First-principles data

Compound  Symmetry  Theory  Remark  Magnetic moment per atom [μB per atom]
Ni7GeAs2  #139  r²SCAN  -  0.0
Sn4AgSe8  #166  r2SCAN+rVV10  -  0.0
Ti8EuCa3F40  #8  PBE0  the magnetic order is undecided  0.1
PdAl8Si7O28  P1  r²SCAN  -  0.1
Hf2CsCl9  #13  r2SCAN+rVV10  -  0.0
Pd2Ca3  #148  GGA-PBEsol  -  0.0
half-Heusler SnNiTh  -  r2SCAN+rVV10  -  0.0
CoMg7Li8Rb8O16  #8  r²SCAN  the magnetic order is undecided  0.1